Simulation summary

r²SCAN gives the (001) surface of CdZnGe2P4 in I-4 (ending in half a plane of P over ZnGe and, on the other side, ending in half a plane of P over CdGe) a surface energy averaged over both terminations of 0.89 J m-2, an energy of occupied surface states above the valence band maximum of 0.13 eV, an unoccupied surface-state depth (E_c − E_ss) of 0.51 eV and a half the trace of the mean surface stress tensor (tensile positive) of 1.2 N/m.
r²SCAN predicts that the (0001) surface of Zr5Sb3P in P63/mcm (ending in ZrP (out of Zr2P) over Zr3Sb3 and, on the other side, ending in Zr (out of Zr2P) over Zr3Sb3) has a surface energy averaged over both terminations of 1.26 J m-2 and a half the trace of the mean surface stress tensor (tensile positive) of 1.2 N/m.
r²SCAN gives a Ga8Ge(011) slab in Fmmm, #69 (outermost layer Ga2Ge, subsurface 3 Ga and, on the other side, outermost layer 3 Ga, subsurface 3 Ga) a surface energy averaged over both terminations of 0.43 J m-2 and a half the trace of the mean surface stress tensor (tensile positive) of 0.5 N/m.
r²SCAN predicts that a CuSi64(11-20) slab in R-3m, #166 (outermost layer CuSi16, subsurface 16 Si and, on the other side, outermost layer 16 Si, subsurface 16 Si and 16 Si) has a surface energy averaged over both terminations of 1.65 J m-2 and a half the trace of the mean surface stress tensor (tensile positive) of 0.4 N/m.
r²SCAN+rVV10 gives the (10-10) surface of HgCdTe2 in P3m1 (ending in HgTe over CdTe and, on the other side, ending in CdTe over HgTe) a surface energy averaged over both terminations of 0.27 J m-2 and a half the trace of the mean surface stress tensor (tensile positive) of 0.3 N/m.
r²SCAN gives a Zr3CoNiPdAl3(11-20) slab in P-6, #174 (outermost layer 2 Al, subsurface CoNiPd and, on the other side, outermost layer Al, subsurface Zr) a surface energy averaged over both terminations of 2.03 J m-2 and a half the trace of the mean surface stress tensor (tensile positive) of 1.4 N/m.
r²SCAN predicts that a MgMo2Si2(110) slab in P4/mbm, #127 (outermost layer half a layer of Mg, subsurface Mo) has a surface energy averaged over both terminations of 2.27 J m-2 and a half the trace of the mean surface stress tensor (tensile positive) of 1.7 N/m.
r²SCAN predicts that a Heusler Pd2MnGe(111) slab (outermost layer Pd, subsurface Ge and, on the other side, outermost layer Mn, subsurface Pd) has a surface energy averaged over both terminations of 1.26 J m-2 and a half the trace of the mean surface stress tensor (tensile positive) of 2.4 N/m.
r²SCAN predicts that a Co2ZnGa(001) slab in I4/mmm, #139 (outermost layer 2 Co, subsurface ZnGa and, on the other side, outermost layer ZnGa, subsurface 2 Co) has a surface energy averaged over both terminations of 1.92 J m-2 and a half the trace of the mean surface stress tensor (tensile positive) of 2.3 N/m.
r²SCAN predicts that a LaTaGe3(10-11) slab in P63/mmc, #194 (outermost layer half a layer of Ge, subsurface Ta and, on the other side, outermost layer half a layer of Ge, subsurface Ge) has a surface energy averaged over both terminations of 1.31 J m-2 and a half the trace of the mean surface stress tensor (tensile positive) of 1.4 N/m.
r²SCAN predicts that the (11-21) surface of TiPdGe in P-62m (ending in 2 Ge over 2 Ti and, on the other side, ending in PdGe over Ti) has a surface energy averaged over both terminations of 1.58 J m-2 and a half the trace of the mean surface stress tensor (tensile positive) of 1.9 N/m.
r²SCAN gives a Sc2MgTi(100) slab in P4/mmm, #123 (outermost layer MgTi, subsurface 2 Sc and, on the other side, outermost layer 2 Sc, subsurface MgTi) a surface energy averaged over both terminations of 1.41 J m-2 and a half the trace of the mean surface stress tensor (tensile positive) of 1.0 N/m.
r²SCAN gives a Zr2FePdBi2(101) slab in I-42d, #122 (outermost layer ZrBi, subsurface Pd and, on the other side, outermost layer Pd, subsurface ZrBi) a surface energy averaged over both terminations of 1.43 J m-2 and a half the trace of the mean surface stress tensor (tensile positive) of 1.0 N/m.
r²SCAN predicts that an Ag3Cu3P2S8(010) slab in P1, #1 (outermost layer S, subsurface Cu2S and, on the other side, outermost layer 2 S, subsurface AgCu) has a surface energy averaged over both terminations of 0.20 J m-2 and a half the trace of the mean surface stress tensor (tensile positive) of 0.3 N/m.
r²SCAN gives a Ba2Pt2Ag(101) slab in Immm, #71 (outermost layer Ag, subsurface Ba and, on the other side, outermost layer Ba, subsurface 2 Pt) a surface energy averaged over both terminations of 0.69 J m-2 and a half the trace of the mean surface stress tensor (tensile positive) of 1.6 N/m.
r²SCAN gives the (001) surface of Ti3TaO8 in P2 (ending in 2 O over Ti and Ta and, on the other side, ending in 2 O over Ti, Ti, 2 O, 2 O and Ta) a surface energy averaged over both terminations of 1.43 J m-2 and a half the trace of the mean surface stress tensor (tensile positive) of 0.7 N/m.